Simulation summary

HSE06 predicts that a Bi-on-Sn substitution (Bi(Sn)) in ilmenite cadmium metastannate (1-in-8 replacement) has a calculated largest energy gap near the Fermi level of 1.205 eV, a calculated electronic gap between occupied and empty levels of 0.255 eV, a total spin moment ms of the cell of 1 μ_B and a maximum spin magnetic moment on a single atom of 0.161 μ_B. In experiments on undoped CdSnO3 (ilmenite, R-3), the band gap is 3.07 eV.